DFT results

With r2SCAN with HSE06 band edges, we obtain for a substitutional P impurity at the O site in rhombohedral Pb₂ZrTiO₆ [R3m] (at the 9b position, nearest neighbors 1 Zr, 1 Ti and 1 Pb, mean distance 2.19 Å) (remark: a further charge may be stable; this method missed its lab check) a highest stable charge state of 5 e and a lower limit of the stable charge states of -1 e.
With DD-RSH-CAM, we obtain for the Ru interstitial in tetragonal GeSi₃ [P4̄m2] (alloy with an ordered atomic arrangement) (remark: a lower state may be missing; a charge may not be stable; this method missed its lab check) a highest stable charge state of 1 e and a lower limit of the stable charge states of 0.00 e.
Calculations on the Pt interstitial in rhombohedral ZnInGaO₄ [R3m] with r2SCAN with HSE06 band edges (remark: a further charge may be stable; a lower state may be missing) yield a highest stable charge state of 4 e and a lower limit of the stable charge states of 2 e.
Calculations on a substitutional Sn impurity at the Ga site in hexagonal GaN with DD-RSH-CAM (remark: this method missed its lab check) yield a highest stable charge state of 1 e and a lower limit of the stable charge states of 0.00 e.
With DD-RSH-CAM, we obtain for the Al interstitial in Ge-I (remark: a lower state may be missing; this method missed its lab check) a highest stable charge state of 1 e and a lower limit of the stable charge states of 0.00 e.
Calculations on the Cl interstitial in cassiterite (SnO₂) with DD-RSH-CAM (remark: a lower state may be missing; a further charge may be stable; this method missed its lab check) yield a highest stable charge state of 3 e and a lower limit of the stable charge states of -1 e.
With r2SCAN with HSE06 band edges, we obtain for the Fe interstitial in monoclinic ZrO₂ [P2₁/c] (remark: a lower state may be missing; a further charge may be stable) a highest stable charge state of 4 e.
With HSE06 hybrid DFT, we obtain for a substitutional Bi impurity at the Sn site in ordered inverse spinel Zn₂SnO₄ [P4₁22] (remark: this method missed its lab check) a highest stable charge state of 1 e and a lower limit of the stable charge states of -1 e.
Calculations on Al on Hf's site in 1T-HfS2 [P-3m1] with DD-RSH-CAM (remark: a lower state may be missing; a further charge may be stable; this method missed its lab check) yield a highest stable charge state of 1 e and a lower limit of the stable charge states of -1 e.
With DD-RSH-CAM, we obtain for the Ar interstitial in rhombohedral BaTiO₃ (remark: the carriers may be the host's own; a lower state may be missing; a charge may not be stable; this method missed its lab check) a highest stable charge state of 4 e.
Calculations on a substitutional Zr impurity at the In site in w-InN with r2SCAN with HSE06 band edges (remark: a further charge may be stable; this method missed its lab check) yield a highest stable charge state of 1 e and a lower limit of the stable charge states of 0.00 e.
With r2SCAN+rVV10 with HSE06 band edges, we obtain for the Ta interstitial in rhombohedral Sb₂Te₃ [R3̄m] (remark: a lower state may be missing; a charge may not be stable; this method missed its lab check) a highest stable charge state of 3 e and a lower limit of the stable charge states of -1 e.
With DD-RSH-CAM, we obtain for the Ta interstitial in 2H-WSe₂ [P6₃/mmc] (remark: a lower state may be missing; a further charge may be stable; this method missed its lab check) a highest stable charge state of 2 e.
Calculations on a substitutional S impurity at the Ge site in zinc blende GeSi with r2SCAN with HSE06 band edges (remark: a further charge may be stable) yield a highest stable charge state of 2 e and a lower limit of the stable charge states of 0.00 e.
With DD-RSH-CAM, we obtain for the Zn interstitial in cubic SrTiO₃ (remark: a further charge may be stable; a lower state may be missing; this method missed its lab check) a highest stable charge state of 2 e and a lower limit of the stable charge states of 0.00 e.
With r2SCAN with HSE06 band edges, we obtain for a substitutional Bi impurity at the Mg site in periclase (MgO) a highest stable charge state of 3 e and a lower limit of the stable charge states of -1 e.